DFT results

the study of a defect (r²SCAN, against HSE06's band edges) gives an oxygen vacancy (V_O) in BaBeSiO2F4 (space group P-1) a defect's formation energy in mid-gap, under the growth that favours it of -2.03 eV.
the study of a defect (r²SCAN, against HSE06's band edges) predicts that indium-site iron (Fe_In) in bixbyite In2O3 has a defect's formation energy in mid-gap, under the growth that favours it of 0.61 eV.
the study of a defect (r²SCAN+rVV10, against HSE06's band edges) gives interstitial hydrogen (H_i) in Cd3W4Se8Cl6 (space group P312) a defect's formation energy in mid-gap, under the growth that favours it of 1.71 eV.
the study of a defect (r²SCAN+rVV10, against HSE06's band edges) gives N on Te's site in Zn3BeTe4 (space group Pmn21) a defect's formation energy in mid-gap, under the growth that favours it of 2.39 eV.
the study of a defect (r²SCAN, against HSE06's band edges) predicts that oxygen-site nitrogen (N_O) in SrB2O4 (space group Pbcn) has a defect's formation energy in mid-gap, under the growth that favours it of 1.97 eV.
the study of a defect (r²SCAN+rVV10, against HSE06's band edges) predicts that interstitial H in CaSnTe2 (space group Fd-3m) has a defect's formation energy in mid-gap, under the growth that favours it of 1.68 eV.
the study of a defect (r²SCAN+rVV10, against HSE06's band edges) predicts that interstitial hydrogen (H_i) in Cd3BeTe4 (space group Pmn21) has a defect's formation energy in mid-gap, under the growth that favours it of 1.79 eV.
the study of a defect (r²SCAN, against HSE06's band edges) predicts that interstitial hydrogen (H_i) in BeSi3As2 (space group I-4m2) has a defect's formation energy in mid-gap, under the growth that favours it of 1.79 eV.
the study of a defect (r²SCAN, against HSE06's band edges, with one trapped carrier's self-interaction removed) gives Ca on Bi's site in Bi2Ge2O7 (space group I-42d) a defect's formation energy in mid-gap, under the growth that favours it of -0.47 eV.
the study of a defect (r²SCAN, against HSE06's band edges) predicts that interstitial hydrogen (H_i) in Al2Mo3O12 (space group Pbcn) has a defect's formation energy in mid-gap, under the growth that favours it of 0.45 eV.
the study of a defect (r²SCAN, against HSE06's band edges) predicts that beryllium-site lithium (Li_Be) in Be3B2O3N2 (space group R3m) has a defect's formation energy in mid-gap, under the growth that favours it of -1.28 eV.
the study of a defect (r²SCAN, against HSE06's band edges) predicts that phosphorus-site silicon (Si_P) in AlGeP (space group P3m1) has a defect's formation energy in mid-gap, under the growth that favours it of 0.21 eV.
the study of a defect (r²SCAN, against HSE06's band edges) predicts that interstitial ruthenium (Ru_i) in SrNdAlGeO6 (space group C2/c) has a defect's formation energy in mid-gap, under the growth that favours it of 8.10 eV and a mid-gap cost of interstitial Ru from its element of 8.10 eV.
the study of a defect (r²SCAN, against HSE06's band edges) gives interstitial hydrogen (H_i) in HgCdBe2Te4 (space group I-4) a defect's formation energy in mid-gap, under the growth that favours it of 2.01 eV.
the study of a defect (r²SCAN+rVV10, against HSE06's band edges) gives interstitial hydrogen (H_i) in CF2 (space group Pnma) a defect's formation energy in mid-gap, under the growth that favours it of 2.07 eV and a formation energy of interstitial H⁺ at the valence-band top of 0.49 eV.
the study of a defect (r²SCAN, against HSE06's band edges) predicts that interstitial copper (Cu_i) in Sr2HfGeO6 (space group I4/m) has a defect's formation energy in mid-gap, under the growth that favours it of 4.66 eV and a mid-gap cost of interstitial Cu from its element of 4.66 eV.
the study of a defect (r²SCAN, against HSE06's band edges) predicts that interstitial hydrogen (H_i) in inverse spinel MgGa2O4 (space group P4122) has a defect's formation energy in mid-gap, under the growth that favours it of 0.74 eV.
the study of a defect (r²SCAN+rVV10, against HSE06's band edges) gives interstitial H in CuCdBeAlTe4 (space group I-4) a defect's formation energy in mid-gap, under the growth that favours it of 1.45 eV.
the study of a defect (r²SCAN, against HSE06's band edges) predicts that interstitial ruthenium (Ru_i) in Tm3GaO6 (space group Cmc21) has a defect's formation energy in mid-gap, under the growth that favours it of 4.99 eV and a mid-gap cost of interstitial Ru from its element of 4.99 eV.
the study of a defect (r²SCAN, against HSE06's band edges) predicts that interstitial hydrogen (H_i) in CuAl5O8 (space group F-43m) has a defect's formation energy in mid-gap, under the growth that favours it of 2.40 eV.
the study of a defect (r²SCAN, against HSE06's band edges, with one trapped carrier's self-interaction removed) predicts that oxygen-site nitrogen (N_O) in KCuU2V2O12 (space group P21/c) has a defect's formation energy in mid-gap, under the growth that favours it of 3.49 eV.
the study of a defect (r²SCAN, against HSE06's band edges) gives sulfur-site phosphorus (P_S) in Cd3Ga2S6 (space group Fdd2) a defect's formation energy in mid-gap, under the growth that favours it of 1.45 eV.
the study of a defect (r²SCAN, against HSE06's band edges) predicts that interstitial hydrogen (H_i) in chalcopyrite ZnGeAs2 has a defect's formation energy in mid-gap, under the growth that favours it of 1.80 eV.
the study of a defect (r²SCAN+rVV10, against HSE06's band edges) gives nitrogen-site carbon (C_N) in orthorhombic ZnSiN2 a defect's formation energy in mid-gap, under the growth that favours it of 1.95 eV.